First-principles data

Sc4CuC2Sb (space group P-6m2), As substituting for Sb, 1 in 4 / PET-OMAD-S (machine-learned potential) / ΔE_sub -0.28 eV
Au4ScCa3 (space group P4/mmm), point defect Ga_Au (14-fold site), site fraction 1/16 / DFT (PBEsol) (remark: doubtful) / ΔE_sub 0.66 eV
Ga4PAs2Sb (space group P3m1), Te substituting for Sb (site 1 of 2), 1 in 6 / HSE06 hybrid DFT / ΔE_sub 0.44 eV
Al3AgNi2 (space group P3m1), point defect Co_Ni (6-fold site), site fraction 1/8 / PET-OMat-S (machine-learned potential) / ΔE_sub 0.29 eV
Ag4Rb2S3 (space group C2/m), point defect Sb_S (site 3 of 3), site fraction 1/12 / AM05 (remark: doubtful: it includes the strain energy of another functional's geometry) / ΔE_sub 1.91 eV
Ga5In3Sb8 (space group P-4m2), point defect Cd_In (site 2 of 2), site fraction 1/6 / DFT (PBEsol) (remark: doubtful) / ΔE_sub 0.31 eV
Ta3W5 (space group Im-3m), Zr substituting for Ta, 1 in 12 / r2SCAN+SOC (remark: doubtful: it includes the strain energy of another functional's geometry) / ΔE_sub 1.08 eV
AlCsTe2 (space group C2/c), point defect P_Te, site fraction 1/24 / DFT-LDA (remark: doubtful: it includes the strain energy of another functional's geometry) / ΔE_sub 1.75 eV
Ti2Sn (space group P63/mmc), W substituting for Sn, 1 in 12 / MACE-MPA-0 (machine-learned potential) / ΔE_sub 1.07 eV
K2NaSbCl6 (space group R3), Ra substituting for K (site 2 of 2), 1 in 8 / DFT (PBEsol) / ΔE_sub -0.34 eV
rock-salt TiN (space group Fm-3m), Li substituting for Ti, 1 in 16 / r2SCAN+rVV10 / ΔE_sub 1.49 eV
Ti5Ge3 (space group P-31m), point defect Ga_Ge, site fraction 1/18 / r2SCAN+D3(BJ) (remark: doubtful: it includes the strain energy of another functional's geometry) / ΔE_sub 0.66 eV
BeP2 (space group C2/c), point defect Ir_P (site 1 of 5), site fraction 1/16 / DFT (PBEsol) / ΔE_sub 1.65 eV
AuYOSe (space group Cmme), point defect N_O, site fraction 1/8 / DFT (PBEsol) / ΔE_sub 4.35 eV
Mn2Fe3Pt3Ni8 (space group Pm), Ag substituting for Mn (next to 1 Fe, 1 Mn, 8 Ni and 2 Pt), 1 in 4 / r2SCAN meta-GGA / ΔE_sub 1.53 eV
AgAuMg2 (space group P4/mmm), point defect Cu_Mg, site fraction 1/16 / r2SCAN-L (remark: doubtful: it includes the strain energy of another functional's geometry) / ΔE_sub 0.83 eV
AlGa2B2As5 (space group Cm), point defect Te_B (site 1 of 2), site fraction 1/12 / DFT-LDA (remark: doubtful: it includes the strain energy of another functional's geometry) / ΔE_sub 2.02 eV
Mo2WTaSe8 (space group P-6m2), point defect Hf_Mo, site fraction 1/6 / DFT (PBEsol) (remark: doubtful: it includes the strain energy of another functional's geometry) / ΔE_sub -0.86 eV
HgZn7SeTe7 (space group Pm), Bi substituting for Te (site 3 of 7), 1 in 14 / DFT (PBEsol) / ΔE_sub 1.42 eV
Ca2Sn3O8 (space group C2/m), Ta substituting for Sn (site 1 of 2), 1 in 6 / r2SCAN+rVV10 (remark: doubtful: it includes the strain energy of another functional's geometry) / ΔE_sub -2.33 eV
Al3GaAs2Sb2 (space group P-4m2), point defect Sn_Ga, site fraction 1/4 / r2SCAN-L (remark: doubtful: it includes the strain energy of another functional's geometry) / ΔE_sub 1.43 eV
Cu4Sc3Y (space group P4/mmm), point defect Ti_Sc (site 1 of 3), site fraction 1/12 / r2SCAN meta-GGA / ΔE_sub 0.64 eV
AlB2As3 (space group I-4m2), point defect Ge_Al, site fraction 1/9 / DFT (PBEsol) / ΔE_sub 1.33 eV
ZnRh3La2 (space group R-3m), point defect Al_Zn, site fraction 1/4 / r2SCAN meta-GGA / ΔE_sub -0.97 eV